DFT results

Formula, Symmetry, System, Theory, Result
orthorhombic lanthanum beryllium boride La2BeB7, Pmc21, -, r2SCAN meta-GGA, bulk modulus 144 GPa
SrBeF4, P21/c, (120) surface, r2SCAN meta-GGA, surface energy 0.5 J/m2
rhombohedral CuZn7Al7GeP8S8, R3m, -, r2SCANh, formation energy -0.8 eV/atom
Ca7Al4Ge6, Cmmm, -, r2SCAN meta-GGA, formation energy -0.6 eV/atom
hexagonal BaMg2Pt3 intermetallic, P6/mmm, -, r2SCAN meta-GGA, bulk modulus 98 GPa
LiCa2Ge3, Fmmm, -, DFT (PBEsol), bulk modulus 47 GPa
tetragonal strontium platinum tin oxide Sr7PtSn8O24, P4/mmm, -, r2SCANh, calculated band gap 2.1 eV
orthorhombic lanthanum tungsten nitride La2WN3, Immm, point defect V_N (q = 0), r2SCAN meta-GGA, change of the net moment by a vacancy 1.01 μB